Computed values

DFT (r2SCAN) gives Cu2MnFeS4 (space group Pm) a formation energy per atom of -0.6 eV atom⁻¹.
r2SCAN+U predicts that LaWO3 (space group Pnma) has a formation energy per atom of -2.8 eV atom⁻¹.